Calculated properties

At the harmonic transition-state theory on optB88-vdW//rev-vdW-DF2 level, the reaction BH3* → BH2* + H* on Mo(110) precovered with 2.9 (CH3)3CN per nm² (1.75 nm² cell) (remark: the same calculation in rev-vdW-DF2 missed its lab check on clean surfaces' barriers; the barrier may be too high, as the path starts above the reactants' lowest state) shows a log10 of the forward rate constant in s⁻¹ (200 °C) of 9.6, a log10 of the forward rate constant in s⁻¹ (300 °C) of 10.3, a log10 of the forward rate constant in s⁻¹ (400 °C) of 10.8 and a log10 of the backward rate constant in s⁻¹ (300 °C, per site at unit coverages) of 7.3.

According to harmonic transition-state theory on optB88-vdW//rev-vdW-DF2, CCHC* dissociation into CHC* and C* on Ru(10-15) (remark: the same calculation in rev-vdW-DF2 missed its lab check on barriers) has a log10 of the forward rate constant in s⁻¹ (200 °C) of 3.6, a log10 of the forward rate constant in s⁻¹ (300 °C) of 5.4, a log10 of the forward rate constant in s⁻¹ (400 °C) of 6.6 and a log10 of the backward rate constant in s⁻¹ (300 °C, per site at unit coverages) of -1.3.

According to harmonic transition-state theory on rev-vdW-DF2, the reaction H2* → 2 H* on Ir(111) precovered with 2.5 (MeCp) per nm² (surface cell area 1.61 nm²) (remark: this method missed its lab check on clean surfaces' barriers; the saddle is mainly another motion than the bond's breaking) has a log10 of the forward rate constant in s⁻¹ (200 °C) of 7.1, a log10 of the forward rate constant in s⁻¹ (300 °C) of 7.7, a log10 of the forward rate constant in s⁻¹ (400 °C) of 8.2, a log10 of the backward rate constant in s⁻¹ (300 °C, per site at unit coverages) of 3.8 and a log10 of the reaction probability per collision from the gas (300 °C, if the layer doesn't block it) of -4.0.

According to harmonic transition-state theory on RPBE//rev-vdW-DF2, the surface reaction SiHF2_ads → SiHF_ads + F_ads on single-crystal Rh(111) has a log10 of the forward rate constant in s⁻¹ (200 °C) of -1.7, a log10 of the forward rate constant in s⁻¹ (300 °C) of 0.8, a log10 of the forward rate constant in s⁻¹ (400 °C) of 2.6 and a log10 of the backward rate constant in s⁻¹ (300 °C, per site at unit coverages) of 10.2.